## alpha-Al2O3 (space group R-3c), Mg on Al's site next to Zn on Al's site, charge 0, spin 1, about C1 symmetry, nucleus: O with 3 Al at 1.87 to 2.00 Å and 1 Zn at 2.05 Å, 2.63 Å from the atom with the most spin
r2SCAN on HSE06 geometries results
net spin on the atom (in its Voronoi cell): 0.168 electrons

## cubic BAs, Ti hopping between interstitial positions, path: the lowest for long-range travel, charge +1
r²SCAN results
remark: a change of spin could lower the barrier; not checked against measurements
lowest principal value of the saddle's elastic dipole less the ground state's orientation average (positive if it expands the crystal): -5.7 eV
middle principal value of the saddle's elastic dipole less the ground state's orientation average (positive if it expands the crystal): 9.4 eV
highest principal value of the saddle's elastic dipole less the ground state's orientation average (positive if it expands the crystal): 13.8 eV

## the gas-phase dissociative electron attachment e⁻ + Sc(iPr)Cl2 → ScCl2⁻ + iPr
B2GP-PLYP-D3(BJ)//ωB97X-D3(BJ) results
remark: not checked against measurements
thermochemical threshold energy at 0 K: 1.21 eV

## bare rutile GeO2(110), reaction Ge* + 4 Hhfac(g) → Ge vacancy holding 4 H + Ge(hfac)4(g) at a top Ge atom (originally bonded to 5 O), 1.43 nm² cell
HSE06-D3(BJ)//r2SCAN+rVV10 results
remark: r2SCAN+rVV10 missed its lab check on which materials etch; sensitive to the slab's thickness
overall reaction energy per atom removed: -0.60 eV